DFT results

According to DFT-r2SCAN, AgZn8Ga2 [C2/m, monoclinic] has a nearest-neighbour Zn–Ga distance of 2.48 Å, a minimum Zn–Zn interatomic distance of 2.49 Å and a nearest-neighbour Ag–Zn distance of 2.59 Å.
At the DFT-r2SCAN level, La5Ni2Sb [I4/mcm] shows a mean Bader charge on lanthanum atoms of 1.00 e, a mean Bader charge on nickel atoms of -1.59 e and a mean Bader charge on antimony atoms of -1.82 e.
According to DFT-r2SCAN, Mg2Ir [I4/mcm, tetragonal] has a Drude plasma frequency of 5.27 eV, a root-mean-square Fermi velocity of 6.81 ×10⁵ m/s, a λ × ρ_0 of 12.5 ×10⁻¹⁶ Ω m², a ħω_p,min of 4.46 eV, a ħω_p (max) of 5.63 eV and a ρλ product along the best axis of 11.0 ×10⁻¹⁶ Ω m².
According to DFT-r2SCAN, Ag2CuP2O7 [C2/c] has a DOS effective mass m_d* of the conduction band of 14 m_e, a conduction band effective density of states N_c at 300 K of 1.3e+21 cm^-3, an energy difference from the first conduction band to the next with the same spin of 1.01 eV, a hole mass of 2.5 m_e, a m_dh* of 3.9 m_e and a hole effective density of states (Nv) at 300 K of 1.9e+20 cm^-3.
According to DFT-r2SCAN, Ru2Rh3Pt [Cmcm, orthorhombic] has a mean Ru Bader volume of 13.3 Å^3, a mean Rh Bader volume of 13.7 Å^3 and a mean Pt Bader volume of 15.8 Å^3.
According to DFT-r2SCAN, Y2Pt3AuSi4 [P-4m2, tetragonal] has a mean Y Bader volume of 15.1 Å^3, a mean Pt Bader volume of 24.8 Å^3, a mean Au Bader volume of 21.6 Å^3 and a mean Si Bader volume of 12.2 Å^3.
At the DFT-r2SCAN level, CaScPt2Ga4 [Amm2] shows a shear modulus G of 47.2 GPa, a Young's modulus of 123 GPa, a Poisson's ratio of 0.31, a mass density of 8.82 g/cm3, a B of 104 GPa and a universal anisotropy index (5G_V/G_R + K_V/K_R − 6) of 0.85.
According to r2SCAN+SOC, BaCo(PO4)2 [R-3, rhombohedral] has a MAE per unit volume of 0.013 MJ/m³ and a magnetic anisotropy energy (MAE) of 0.012 meV per magnetic atom.
According to r2SCAN+rVV10, 4Hc-TaSe2 [P63mc] has a calculated band gap of 0.00 eV. As measured, TaSe2 (2H, P63/mmc) has a band gap of 0 eV (a metal, no gap).
At the r2SCAN+rVV10 level, YCl4 [C2/m, monoclinic] shows a volume of 33.9 A^3/atom.
According to r2SCAN+U, Sc2CrSbO8 [Cmmm, orthorhombic] has an elastic stiffness C11 of 457 GPa, an elastic stiffness C12 of 32.0 GPa, an elastic stiffness C13 of 156 GPa, an elastic stiffness C22 of 364 GPa, an elastic stiffness C23 of 111 GPa and an elastic stiffness C33 of 403 GPa.
At the r2SCAN+rVV10 level, WMoSe4 [P-6m2, hexagonal] shows a calculated derivative of the smallest direct gap with respect to ln V of -0.53 eV and a B of 37.2 GPa.
At the DFT-r2SCAN level, BaMg9Ga3 [C2/m] (remark: metallic, and in good metals electrons carry most of the heat) shows a Pugh ratio (K/G) of 1.52, a longitudinal sound velocity of 4.93 km/s, a transverse sound velocity of 2.92 km/s, an average acoustic velocity of 3.24 km/s, a Debye temp. of 341 K and an amorphous limit of the lattice thermal conductivity of 0.75 W m-1 K-1.
At the DFT-HSE06 level, FeScO2Br2 [Pmm2, orthorhombic] shows a calculated smallest valence-to-conduction band separation at the same k-point of 2.80 eV.
According to r2SCAN+U, LaMn3Sc4O12 [Im-3, cubic] has a largest spin magnetic moment in an atom-centered sphere of 3.35 Bohr magnetons.
According to DFT-r2SCAN, Cu2ZnO4 [P-1, triclinic] has a hole effective mass at 9° from the a* axis of 1.2 m_e, a valence-band hole effective mass at an angle of 19° to c of 3.1 m_e and an effective mass of holes at 16° to the b-axis of 5.0 m_e.